Within r²SCAN, Sn_In–C_As in CuAu-type In₀.₅Ga₀.₅As (In and Ga in alternate (001) planes (the real alloy is mostly random), charge 0, atom: Sn with 1 C at 2.21 Å and 3 As at 2.65 to 2.67 Å, part of the defect) is found to have a QTAIM atomic charge of Sn in the ground state of 0.99 e. Sn on Si's site in NbSi2 (P6222) was studied in r²SCAN, where its QTAIM atomic charge q(Sn) equals -0.11 e, its Sn magnetic moment equals 0 μB, its trace of the relaxation volume tensor equals 9.4 Å³, its shortest tin-silicon distance equals 2.68 Å and its shortest tin-niobium distance equals 2.70 Å. The point defect Sn_Al in IrAl (Pm3̄m) was studied in r²SCAN, where its QTAIM atomic charge q(Sn) equals 1.08 e, its Sn magnetic moment equals 0 μB, its trace of the relaxation volume tensor equals 8.5 Å³, its shortest tin-iridium distance equals 2.65 Å and its shortest tin-aluminum distance equals 3.03 Å. Within r²SCAN, substitutional Sn on the Ru site in amorphous Ru₇₀Ta₃₀ (average over sites) (remark: a learned potential made the glass) is found to have an electrons lost by Sn according to Bader charge analysis of 0.23 e, a volume of the Bader basin of Sn of 16.5 Å³, an atomic magnetic moment of Sn of 0 μB and a nearest-neighbor distance of Sn of 2.62 Å. substitutional Sn on the Ta site in amorphous Ta₃₉Al₁₄N₄₇ (average over sites) was studied in r²SCAN (remark: a learned potential made the glass), where its electrons lost by Sn according to Bader charge analysis equals 0.27 e, its volume of the Bader basin of Sn equals 21.1 Å³, its atomic magnetic moment of Sn equals 0 μB and its nearest-neighbor distance of Sn equals 2.36 Å. Within r²SCAN on r²SCAN+rVV10 geometries, a Sn atom (in ClSn; bonded to Cl, and to Ta of the surface) of reacted SnCl4 (split into Cl2Sn (on Ta) and 2 × Cl (on Ta)) on bare cubic TaN(100), distorted (coverage 0.65 per nm²) (remark: the thin slab distorts; the surface is metastable, as it has a lower form; other products may be lower) is found to have a Q_Bader of Sn (ground state) of 0.64 e, a final-state partial charge on Sn from Bader analysis, including the charge of the core hole of 0.57 e and a Bader electrons gained by the adsorbate upon core-hole creation (overestimates the charge transfer) of 0.97. Within r²SCAN, Sn on C's site in W2C (P-31m) (the lowest of the inequivalent sites) is found to have a QTAIM atomic charge q(Sn) of -0.02 e, a Sn magnetic moment of 0 μB, a trace of the relaxation volume tensor of 18.0 Å³ and a shortest tin-tungsten distance of 2.45 Å. A Sn atom (in C6H18N3Sn; bonded to 3 N, and to O of the surface) of the adsorbed product of the step O-H* + Sn(NMe2)4 → O-Sn(NMe2)3* + HNMe2 on amorphous SiO₂ with 4.1 OH groups/nm² (areal coverage of 0.69 per square nanometer) was studied in r²SCAN on r²SCAN+rVV10 geometries (remark: one small patch, and a learned potential made the glass; the surface is metastable, as it has a lower form; the product may have lower forms), where its Q_Bader of Sn (ground state) equals 2.16 e, its final-state partial charge on Sn from Bader analysis, including the charge of the core hole equals 2.37 e and its Bader electrons gained by the adsorbate upon core-hole creation (overestimates the charge transfer) equals 0.16. Within r²SCAN, Nᵢ–Sn_Hf in monoclinic HfO₂ (P2₁/c) (charge +1, atom: Sn with 7 O at 2.02 to 2.38 Å, part of the defect) is found to have a QTAIM atomic charge of Sn in the ground state of 2.55 e. Vacancy-assisted Sn migration in TaSi₂ (P6₂22) (substituting for Si, as a complex with a vacant Si site) was studied in r²SCAN, where its Bader atomic charge of tin in the transition-state configuration equals -0.16 e, its m_Sn at the TS equals 0 μB, its relaxation volume at the saddle point equals 10.4 Å³, its minimum Sn-Si distance at the transition state equals 2.62 Å and its minimum Sn-Ta distance at the transition state equals 2.67 Å. Within r²SCAN, (111) cleavage with Sn replacing Cu atoms at the fracture plane in Cu (Fm3̄m) (Γ_Sn = 9.04 nm⁻² (1 per 2 primitive 2D cells), cell charge q = 0, cleavage between atomic planes spaced by 2.06 Å, pre-cleavage state with Sn in the host) (remark: the guests by themselves already part the crystal) is found to have a QTAIM atomic charge q(Sn) of 0.21 e, a minimum Sn-Sn distance of 2.527 Å and an expansion perpendicular to the sheet of 1.20 Å.